DFT results

Q: What does DFT (PBEsol) give for magnesium copper silicide (Mg6Cu16Si7) (space group Fm-3m)?
A: The B0 is 124 GPa.

Task: estimate the r²SCAN+U result for copper manganese aluminum oxide (CuMn2AlO6) (space group Ibca).
Answer: B0 202 GPa

Task: estimate the r²SCAN+rVV10 result for tantalum cobalt aluminum antimonide (Ta2Co2AlSb) (space group I-42d).
Answer: B0 188 GPa

Task: estimate the DFT (PBEsol) result for Ti5GeSb3 (space group P63/mcm).
Answer: B0 128 GPa

Task: estimate the r2SCAN meta-GGA result for tantalum niobium carbide (Ta2NbC3) (space group P6_3/mmc).
Answer: B0 328 GPa

Task: estimate the r2SCAN meta-GGA result for Hf24In7Ga8B24 (space group P-62m).
Answer: B0 153 GPa

Q: What does r2SCAN meta-GGA give for chromium molybdenum oxide (Cr3Mo2O12) (space group Pbcn)?
A: The B0 is 61 GPa.

Q: What does r²SCAN+rVV10 give for Rb2MgCl4 (space group I4/mmm)?
A: The B0 is 26 GPa.

Q: What does r2SCAN meta-GGA give for Ca3Pd4Pb13 (space group Pmma)?
A: The B0 is 51 GPa.

Task: estimate the DFT-LDA result for Ag (space group P-3m1).
Answer: B0 110 GPa
Experimentally, Ag (Fm-3m) has a bulk modulus of 101 GPa.

Q: What does r²SCAN+rVV10 give for NbNCl2 (space group C2/m)?
A: The B0 is 27 GPa.

Q: What does r2SCAN meta-GGA give for Ti14W4B4C17 (space group R-3m)?
A: The B0 is 287 GPa.

Q: What does r2SCAN meta-GGA give for ZrSiO (space group P4/nmm)?
A: The B0 is 184 GPa.

Task: estimate the r2SCAN meta-GGA result for lanthanum palladium germanide (LaPdGe) (space group I4_1md).
Answer: B0 94 GPa

Task: estimate the r2SCAN meta-GGA result for Y2Mn3Al9 intermetallic (space group Cmcm).
Answer: B0 93 GPa

Q: What does r2SCAN meta-GGA give for Pr6Pt4Sn3 intermetallic (space group I4/mcm)?
A: The B0 is 60 GPa.